According to r2SCAN+rVV10, the reaction [C6H12BO2]* + Ru(tmm)(CO)3 → [C6H12BO2]Ru(tmm)(CO)2* + CO (Ru(tmm)(CO)3 = tricarbonyl(trimethylenemethane)ruthenium) at a full inhibitor layer of pinacolborane (bound by HBpin + H* → BC6H12O2* + H2; 1.7 per nm²), less one molecule per cell, on amorphous Si3N4 with surface densities of 4.3 NH2 and 4.3 NH per nm² (lateral cell area: 1.16 nm²) (remark: one patch of a glass that a learned potential made; the slab has a lower form) has a reacting Ru-O distance at the transition state of 2.78 Å and a reacting Ru-C distance at the transition state of 2.82 Å.

At the r2SCAN+rVV10 level, the reaction [C4H11O3P]* + Ru(tmm)(CO)3 → [C4H11O3P]Ru(tmm)(CO)2* + CO (Ru(tmm)(CO)3 = tricarbonyl(trimethylenemethane)ruthenium) at a full inhibitor layer of butylphosphonic acid (bound by BuPO3H2 + OH* → PC4H10O3* + H2O; 3.8 per nm²), less one molecule per cell, on disordered RuO2 layer on Ru(0001), with 3.8 OH per nm² (a model of ruthenium's native oxide) (1.57 nm² cell) (remark: an unconfirmed saddle; one patch of a glass that a learned potential made; the reference layer relaxed to a lower form) shows a reacting Ru-O distance at the transition state of 2.22 Å and a reacting Ru-C distance at the transition state of 2.68 Å.

According to r2SCAN+rVV10, the reaction RuCpEt(CO)2 → Ru(C5H5)Et(CO)* + CO (RuCpEt(CO)2 = dicarbonyl(cyclopentadienyl)(ethyl)ruthenium) at a full inhibitor layer of acetic acid (bound by AcOH + OH* → C2H3O2* + H2O; 3.4 per nm²), less one molecule per cell, on amorphous SiO2 with 4.1 OH per nm² (1.45 nm² cell) (remark: an unconfirmed saddle; one patch of a glass that a learned potential made; the slab has a lower form) has a reacting Ru-O distance at the transition state of 2.96 Å and a reacting Ru-C distance at the transition state of 2.90 Å.

According to r2SCAN+rVV10, the reaction [C2H5O]* + Ru(tmm)(CO)3 → [C2H5O]Ru(tmm)(CO)2* + CO (Ru(tmm)(CO)3 = tricarbonyl(trimethylenemethane)ruthenium) at a full inhibitor layer of ethanol (bound by EtOH + OH* → C2H5O* + H2O; 4.5 per nm²) on hydroxylated monoclinic ZrO2(-111), with 4.5 bridging OH per nm² (1.33 nm² cell) (remark: an unconfirmed saddle) has a reacting Ru-O distance at the transition state of 3.62 Å and a reacting Ru-C distance at the transition state of 2.79 Å.